r²SCAN predicts that an O atom (bonded to 1 In, 1 Ga and 1 Zn; to 2 In, 1 Ga and 1 Zn without the defect; 3.29 Å from the defect) at an O vacancy (charge +2; the missing O was bonded to 2 In and 2 Zn; nearest metals Zn at 1.9 Å, Zn at 2.3 Å, In at 2.3 Å, In at 3.0 Å and Zn at 3.3 Å) in InGaZnO₄ in a low-density amorphous state at 4.75 g/cm³ (remark: such values missed their lab check; a learned potential made the glass; the structure isn't a minimum in HSE06; includes a lasting rearrangement of the glass; the sign means little, as η is near 1) has a ¹⁷O NMR quadrupolar coupling parameter C_Q of -4.50 MHz and an asymmetry parameter of the nuclear quadrupole interaction of 0.97. B3LYP-D4/C-PCM predicts that the first intermediate in the aqueous cleavage of the Si-O bond of SiF3-OB(OH)2 (a cluster model of borosilicate glass) by OH⁻ (3 further explicit waters, etchant at 1 mol/L, associative path; at this point: adduct) has a Si(central)–O(leaving) bond length of 1.656 Å. ωB97M-V//ωB97X-D3(BJ) gives gaseous NiCl2(cod) (name: dichloro(1,5-cyclooctadiene)nickel) (remark: not checked against measurements; the double hybrid and the other functionals disagree) a vertical detachment energy (VDE) of the anion of 2.64 eV. ωB97X-D3(BJ) gives the reactant complex of the gas-phase ligand exchange Nb(N(CH3)2)5 + AlH3 → NbH(N(CH3)2)4 + AlH2(N(CH3)2) (spin singlet) a relative entropy at 298 K and 1 bar (vs. separated reactants) of -162.3 J/(mol K) and a q_Hirshfeld (first reactant fragment) of 0.38 e. r²SCAN gives Ti replacing Al (Ti_Al) in CuAl (space group No. 12) (Al site, Wyckoff position 4i, nearest neighbor Cu at 2.50 Å, β = 125°) (remark: not checked against measurements) a relative formation energy of Ti (most stable site = 0) under extreme Cu-rich conditions, at which a native defect forms at no energy cost of 0.16 eV, a relative formation energy of Ti (most stable site = 0) under extreme Al-rich conditions, at which a native defect forms at no energy cost of 0.59 eV and a defect formation energy relative to the lowest-energy Ti site, with chemical potentials halfway between their extremes of 0.16 eV. r2SCAN+rVV10//rev-vdW-DF2 predicts that AlHF₂_ads → AlHF_ads + F_ads on aluminum-terminated RuAl(100) (remark: this method puts whole depositions too far uphill) has a ΔE_rxn (species adsorbed separately) of 0.82 eV. HSE06 on r2SCAN geometries gives an O atom (bonded to 2 In and 1 Ga; 3.86 Å from the defect) at an O vacancy (charge 0; the missing O was bonded to 2 In, 1 Ga and 1 Zn; nearest metals Ga at 1.6 Å, In at 1.7 Å, Zn at 2.1 Å, In at 2.5 Å and In at 3.5 Å) in amorphous mixed oxide of indium, gallium and zinc in the atomic proportions 2:3:1 (remark: such values missed their lab check; a learned potential made the glass) a ¹⁷O NMR quadrupolar coupling parameter C_Q of 5.39 MHz. RPA@PBEsol//r2SCAN+rVV10 gives RuCp2/Cu(111) (clean surface) (associative (non-dissociative) adsorption at 1.14 nm⁻²) (remark: not checked against measurements) a ΔE_ads (negative means binding) of -0.49 eV. rev-vdW-DF2//r2SCAN+rVV10 predicts that the reaction O-H* + Mo(PhEt)2 → O-Mo(PhEt)(PhEt·H)* (Mo(PhEt)2 = bis(ethylbenzene)molybdenum) on amorphous Al2O3 with 7.2 OH per nm² (2.22 nm² cell) (remark: not checked against measurements; one patch of a glass that a learned potential made; other bonds change too; the slab has a lower form) has a ΔE_rxn (separated reactants → adsorbed products, surface annealed) of -0.82 eV. ωB97X-D3(BJ) gives gaseous AsH2(SiMe3)⁺ (doublet, cation of: (trimethylsilyl)arsine) a Hirshfeld charge q(As) of 0.38 e, a Hirshfeld charge per terminal H on the central As atom of 0.06 e, a Hirshfeld charge on the trimethylsilyl ligand of 0.51 e, a Hirshfeld spin on As of 0.83, a Hirshfeld spin population ρ_spin of each single-atom H substituent on the central As of 0.03 and a Hirshfeld spin population on the trimethylsilyl ligand of 0.12. harmonic transition-state theory on rev-vdW-DF2 predicts that the bond scission of adsorbed HCOOH that gives CHOH* and O* on molybdenum (321) (remark: this method missed its lab check on barriers) has a log10(k_1/s⁻¹), forward step, T = 200 °C of 8.9, a log10(k_1/s⁻¹), forward step, T = 300 °C of 9.5, a log10(k_1/s⁻¹), forward step, T = 400 °C of 10.0, a log10 of the reverse rate constant in s⁻¹ at 300 °C, per site at unit coverages of -0.5 and a log10 of the reactive uptake coefficient per gas-surface collision at T = 300 °C of 0.0. TASK gives a Si vacancy near the interface of SiO2 on Si(001) (model 3) (8.8 Å into the Si from interface 2, at a site bonded to 4 Si) (remark: one site in one model; the same calculation in HSE06 missed its lab check) a spacing of the (q/q−1) and (q+1/q) charge transition levels, U_eff = ε(q/q−1) − ε(q+1/q), at q = +1 of 0.28 eV.